Calculated properties

Pt [Fm-3m, #225], in tension along [100], other stresses relaxed
functional: PBEsol
remark: sensitive to the electronic smearing; past the first instability in r2SCAN
true axial stress σ_t under 37.5% tensile strain: 32.0 GPa
true axial stress σ_t under 40% tensile strain: 31.5 GPa

a Si dangling bond (backed by three Si) with B in place of the Si near the interface of HfO2 on Si(001), 0.7 Å into the Si from interface 2, the lower (001) face of Si against HfO2
functional: TASK
remark: one site in one model; one charge is only metastable; the same calculation in HSE06 missed its lab check
ε(-1/-2) − E_VBM, Si: 1.06 eV

Ir(EtCp)(chd) adsorbed on Ir(211) precovered with 7.7 NH per nm², 1.82 nm² cell, chd: 1,3-cyclohexadiene
functional: RPBE//rev-vdW-DF2
remark: the same calculation in rev-vdW-DF2 missed its lab check on clean surfaces; an adsorbate's ring lies on the surface, and has nearly left its metal
E_ad (negative = bound): 2.04 eV

amorphous In-Ga oxide (In:Ga = 3:1), In atom (bonded to 6 O; 3.62 Å from the defect) at interstitial H (charge -1; as H on metal; nearest metals In at 1.8 Å, Ga at 2.1 Å, In at 2.7 Å, In at 2.9 Å and In at 3.3 Å)
functional: r2SCAN
remark: such values missed their lab check, which had only other elements; a learned potential made the glass; usually not the lowest form at this charge
¹¹⁵In quadrupolar coupling constant C_Q: -130 MHz
quadrupole asymmetry parameter η: 0.63

o-HfO2 [Pca21, #29], complex of Sc incorporated on the Hf sublattice and Ta incorporated on the Hf sublattice (Sc_Hf–Ta_Hf), charge +1, spin 1/2, about C1 symmetry, nucleus: Sc with 7 O at 2.10 to 2.30 Å, part of the defect, 2.15 Å from the atom with the most spin
functional: DD-PBE0 on HSE06 geometries
remark: the electron may be partly the host's own
net unpaired spin inside the atomic Voronoi polyhedron: -0.011 electrons

Si4O5N2 on Si(001), N vacancy (charge +1; 1.6 Å into the amorphous Si4O5N2 from the interface; nearest its centre are Si at 1.5 Å, Si at 1.6 Å and N at 2.5 Å) in a stack
functional: PBEsol on HSE06 geometries
remark: atoms' shifts narrowly missed their lab check; one small model of the interface
defect-induced Si 2p BE shift in the initial-state approximation (one atom, 1.5 Å from the defect center): 0.37 eV
defect-induced Si 2p BE shift in the initial-state approximation (one atom, 1.6 Å from the defect center): 0.36 eV
defect-induced N 1s core-level binding energy shift (initial-state approximation, single atom at 2.5 Å from the defect centre, lower-valued of 2 groups there): 0.55 eV
change in N 1s binding energy on introducing the defect (initial-state model, single atom, higher in value of 2 kinds of site 2.5 Å from the defect centre): 0.61 eV
defect-induced O 1s BE shift in the initial-state approximation (one atom, 2.7 Å from the defect center): 0.86 eV
defect-induced N 1s BE shift in the initial-state approximation (one atom, 2.7 Å from the defect center): 0.46 eV

a free-standing (001) film of 5 cation layers cut from θ (C2/m) Al2O3, indexed on a 11.8 × 2.9 × 5.6 Å cell, bare
functional: LDA on r2SCAN+rVV10 geometries
remark: not checked against measurements
surface energy per unit area (mean of both faces): 2.05 J m⁻²
absolute value of the vacuum-level discontinuity across the film: 1.66 eV

α-As2Te3 [C2/m], interstitial N
functional: HSE06
remark: this charge state isn't settled
minimum N–As interatomic distance in charge state +1: 1.87 Å

AlGaSb2 [P-4m2, #115], As incorporated on the Sb sublattice (As_Sb), an ordered alloy, with the pure elements as reservoirs
functional: rev-vdW-DF2 with HSE06 band edges
remark: not checked against measurements
formation energy ΔE_f with the Fermi level at the center of the bandgap: -0.50 eV
stable charge state q at midgap E_F: 0.00 e

zirconium in place of an nickel atom in amorphous Ni60Nb40, mean over sites
functional: RPBE on r2SCAN geometries
remark: not checked against measurements; a learned potential made the glass; only 2 sites gave a value
substitutional defect formation energy (bulk Zr and bulk Ni reservoirs): 0.99 eV

(2×2)-O_hcp/Ru(0001) at θ_O = 0.25, C atom (in a molecule with no bond to the surface; bonded to 3 H and Si; C-Si 1.87 Å) of intact adsorbed SiMe3(OEt), coverage 0.99 per nm²
functional: RPBE ΔSCF on r2SCAN+rVV10 geometries
remark: its lab check passed, but had no case like this
BE(C 1s) relative to the Fermi edge with single-line experimental calibration: 283.78 eV

h-BN [P63/mmc], C on B's site next to a vacancy of N, at the measured lattice, charge +1, spin 1/2, about C2v symmetry, nucleus: B with 3 N at 1.44 to 1.50 Å, 2.45 Å from the atom with the most spin, mean of 2 alike
functional: PBEsol on HSE06 geometries
a_iso(¹¹B): 6.71 MHz
axial part b of the boron-11 hyperfine tensor (where A∥ = a + 2b): 1.72 MHz
C_Q(¹¹B): 3.35 MHz
net unpaired spin inside the atomic Voronoi polyhedron: 0.008 electrons

O vacancy near the interfaces of HfO2 over SiO2 on Si(001), 3.6 Å into the amorphous HfO2 from interface 3, the second interface of SiO2 with HfO2, at a site bonded to 3 Hf, Fermi level at the VBM of Si, against O2 molecules
functional: HSE06
remark: one site in one model; not checked against measurements
ΔE_f, charge state +1: 5.79 eV
ΔE_f, charge state 0: 6.31 eV

amorphous indium gallium oxide with an atomic In:Ga ratio of 2:1, mean spectrum of 64 random O atoms, defect-free, 1 eV broadening, energy scale calibrated to ZnO's measured peak
functional: r2SCAN with a full core hole
remark: not checked against measurements; a learned potential made the glass
oxygen K-edge photoabsorption cross section at peak 1 of 2: 0.95 Mb
O K-edge XANES peak height (absolute cross section, 2nd of 2 peaks): 0.74 Mb

wurtzite ZnO [P63mc], N on O's site next to S on O's site, charge +2, C1 symmetry, atom: the defect's N, with 1 S and 3 Zn as neighbours
functional: r2SCAN
Einstein wavenumber ν̃_E in the stiffest direction with the remaining atoms held fixed: 620 cm^-1
middle principal Einstein frequency of the atom with the rest of the lattice held fixed: 476 cm^-1
Einstein-oscillator wavenumber ν̃_E for one atom vibrating along its axis of smallest force constant in an otherwise rigid lattice: 389 cm^-1

cubic diamond (C), complex of substitutional Be and substitutional Mg (Be_C–Mg_C), charge 0, spin 1, about C3v symmetry, nucleus: Mg with 1 Be at 1.90 Å and 6 C at 2.00 to 2.18 Å, part of the defect, 2.0 Å from the atom with the most spin
functional: DD-PBE0 on HSE06 geometries
remark: the isotropic part lacks core polarization
isotropic part of the ²⁵Mg hyperfine tensor: 10.9 MHz
axial component b of the ²⁵Mg hyperfine tensor (A_∥ = A_iso + 2b): 1.52 MHz